First-principles data

rutile SnO2 in P42/mnm, Al on Sn's site next to Ta on Sn's site, in its lowest form at each charge by r2SCAN (remark: not checked against measurements) → defect relaxation volume for q = 0 -10.2 Å³, biaxial strain coefficient of the formation energy, (001) plane, tensile strain positive, charge state q = 0 105 meV/%, formation energy change per unit tensile strain under [100] uniaxial stress, defect charge 0 21 meV/%
cubic BN, Co(i) center, most stable configuration on the diffusion path by r2SCAN (remark: a rival form or path lies close; not checked against measurements) → relaxation volume in charge state +1 with the Fermi level at the valence band maximum 15.1 Å³, relaxation volume (charge state +1, electron reservoir at the CBM) 15.7 Å³
hexagonal V2AlC in P63/mmc, one Cl atom captured by the Al monovacancy, nearest neighbors of Cl: 3 V by r2SCAN (remark: rough, from a coarse k-mesh) → trace of the relaxation volume tensor 6.1 Å³
AlN, (S(N)–Si(Al)) defect complex, most favourable atomic arrangement for each defect charge by HSE06 (remark: not checked against measurements) → defect relaxation volume for q = 0 13.2 Å³, biaxial strain coefficient of the formation energy, (001) plane, tensile strain positive, charge state q = 0 -207 meV/%, rate of change of the formation energy with uniaxial-stress tensile strain along [100], q = 0, lowest value over orientations -93 meV/%, dE_f/dε for uniaxial stress ∥ [100] (ε > 0 in tension, q = 0, max. over orientations) -34 meV/%
rhombohedral LaAlO3, Ga(i) center, most stable configuration on the diffusion path by r2SCAN (remark: rough, as the host's stress is far from linear; a rival form or path lies close; not checked against measurements) → relaxation volume in charge state +3 with the Fermi level at the valence band maximum 20.9 Å³, relaxation volume (charge state +3, electron reservoir at the CBM) 18.0 Å³
orthorhombic Si2N2O in Cmc21, (B(Si)–O(N)) defect complex, most favourable atomic arrangement for each defect charge by DD-r2SCAN (remark: the pair may not be bound; not checked against measurements) → relaxation volume in charge state -2 with the Fermi level at the valence band maximum 1.8 Å³, relaxation volume (charge state -2, electron reservoir at the CBM) -18.4 Å³, ∂E^f/∂ε_biax, (001) plane, tensile ε > 0, q = -2, EF = VBM -172 meV/%, dE_f/dε (uniaxial stress ∥ [100], tensile ε > 0, q = -2, EF = E_VBM) -57 meV/%
alpha-Al2O3, (Cl(O)–Cl(O)) defect complex, most favourable atomic arrangement for each defect charge by HSE06 (remark: not checked against measurements) → relaxation volume in charge state +2 with the Fermi level at the valence band maximum 25.1 Å³, relaxation volume (charge state +2, electron reservoir at the CBM) 41.5 Å³, ∂E^f/∂ε_biax, (001) plane, tensile ε > 0, q = +2, EF = VBM -381 meV/%, dE_f/dε for uniaxial stress ∥ [100] (ε > 0 in tension, q = +2, EF = E_VBM, min. over orientations) -162 meV/%, strain coefficient of the formation energy (tension positive) for uniaxial loading along [100] with free lateral relaxation, most positive over orientations, charge +2, Fermi level at EV -113 meV/%
HfZrO4 in Pc, La on Hf's site next to Y on Zr's site, an ordered alloy, in its lowest form at each charge by r2SCAN (remark: the pair may not be bound; not checked against measurements) → relaxation volume in charge state -2 with the Fermi level at the valence band maximum 22.2 Å³, relaxation volume (charge state -2, electron reservoir at the CBM) 18.1 Å³, ∂E^f/∂ε_biax, (001) plane, tensile ε > 0, q = -2, EF = VBM -372 meV/%, dE_f/dε (uniaxial stress ∥ [100], tensile ε > 0, q = -2, EF = E_VBM) -63 meV/%